amorphous 1:3:6 indium-gallium-zinc oxide, Zn atom (neighbours O at 1.86 and 1.86 Å; H at 1.58 Å; nearest metal Zn at 2.99 Å; 1.58 Å from the defect) at an O vacancy holding one H (charge +1; as H on metal; the missing O was bonded to 1 Ga and 3 Zn; nearest metals Zn at 1.7 Å, Zn at 2.1 Å, Ga at 2.7 Å, Zn at 2.7 Å and Ga at 3.5 Å) by r2SCAN ΔSCF (remark: not checked against measurements; a learned potential made the glass; without the cell's charged background, about 0.2 eV higher per unit of positive charge) => core-level Zn 2p binding-energy shift (relative to its element's mean in the defect-free film) 0.69 eV
amorphous InZnO_x (In/Zn = 1/2), Zn atom (with a share of the trapped electrons; neighbours O at 1.91 and 1.98 Å; nearest metal Zn at 2.46 Å; 1.92 Å from the defect) at an O vacancy holding one H (charge -1; as H on metal; the missing O was bonded to 5 Zn; nearest metals Zn at 1.8 Å, Zn at 1.9 Å, Zn at 2.1 Å, Zn at 2.2 Å and Zn at 2.3 Å) by r2SCAN ΔSCF (remark: not checked against measurements; a learned potential made the glass; it may ionize in a larger cell; metals trap two of the electrons, and in HSE06 such forms are almost never as stable as charge +1; without the cell's charged background, about 0.2 eV higher per unit of positive charge) => core-level Zn 2p binding-energy shift (relative to its element's mean in the defect-free film) -0.22 eV
amorphous GaZnO_x (Ga/Zn = 2/1), Zn atom (with a share of the trapped electrons; neighbours O at 1.97, 2.09 and 2.22 Å; nearest metal Zn at 2.39 Å; 3.76 Å from the defect) at interstitial H (charge -1; as a hydroxyl; nearest metals Ga at 2.4 Å, Zn at 2.5 Å, Zn at 3.1 Å, Ga at 3.1 Å and Zn at 3.2 Å) by HSE06 ΔSCF on r2SCAN geometries (remark: not checked against measurements; a learned potential made the glass; it may ionize in a larger cell; metals trap two of the electrons; without the cell's charged background, about 0.2 eV higher per unit of positive charge) => core-level Zn 2p binding-energy shift (relative to its element's mean in the defect-free film) -0.40 eV
amorphous InZnO_x (In/Zn = 1/1), Zn atom (neighbours O at 1.92, 1.96 and 1.97 Å; H at 1.64 Å; nearest metal Zn at 2.71 Å; 1.64 Å from the defect) at interstitial H (charge -1; as H on metal; nearest metals Zn at 1.6 Å, In at 1.9 Å, Zn at 2.2 Å, In at 3.2 Å and In at 3.2 Å) by r2SCAN ΔSCF (remark: not checked against measurements; a learned potential made the glass; usually not the lowest form at this charge; without the cell's charged background, about 0.2 eV higher per unit of positive charge) => core-level Zn 2p binding-energy shift (relative to its element's mean in the defect-free film) 0.09 eV